Within r²SCAN, monoclinic MnRuBi$_{3}$P in Pm (remark: not the ground state) is found to have a mean bond length at the P site for 4-fold coordination of 2.491 Å and a mean bond length at the Bi site for 4-fold coordination of 2.889 Å.
A neutral zinc vacancy defect (11-fold site) in rhombohedral Sr$_{2}$Ca$_{2}$Zn$_{3}$ in R$\bar{3}$m (vs. pure elements, 28 atoms/cell) was studied in GGA-PBEsol, where its formation energy equals 0.65 eV.
Within SCAN+rVV10, neutral oxygen at an interstitial site in orthorhombic CrAs$_{2}$ in Pnn2 (calculated in a cell of 36 atoms) (remark: doubtful) is found to have a net spin magnetic moment per cell of 0.133 μ_B and a maximum local spin moment of 2.687 μ_B.
Within HISS, monoclinic Ti$_{2}$V$_{3}$Si$_{4}$ in P2$_{1}$/c is found to have a D(E) averaged from about 0.4 eV below to about 0.4 eV above E$_{F}$ of 0.326 states/eV per atom.
Within r²SCAN, the orthorhombic Au$_{5}$Cu(010) surface in Cmmm (12.2 Å slab) is found to have a work function φ of 4.92 eV.
Within M05-2X, monoclinic InSbS$_{3}$ in Cm is found to have a calculated energy band gap of 3.12 eV.
monoclinic Li$_{4}$SO$_{3}$H$_{4}$ in Pm was studied in AM05, where its average volume per atom equals 9.7 Å3/atom.
Within PBEsol+DMFT, a neutral manganese vacancy defect in tetragonal Sc$_{2}$MnAgC in P4/mmm (calculated in a cell of 30 atoms) (remark: not the ground state) is found to have a maximum long-time d-shell magnetic moment in the paramagnetic phase of 3.048 μ_B and a maximum equal-time d-shell moment of 3.311 μ_B.
Within MS-PBEl, the orthorhombic YbAuIn$_{2}$(001) surface in Cmcm (3.8 Å slab) is found to have a work function φ of 3.77 eV.
tetragonal Ba$_{2}$Sr$_{2}$P$_{2}$O in I4/mmm was studied in r²SCAN, where its average volume per atom equals 28.5 Å3/atom.
hexagonal SrAu$_{2}$In in P6$_{3}$/mmc was studied in HSE, where its calculated energy band gap equals 0.00 eV.
the tetragonal ordered Ba$_{0.5}$Ca$_{0.5}$(100) surface in P4/nmm (9.3 Å slab) was studied in r²SCAN, where its surface energy equals 0.41 J m⁻².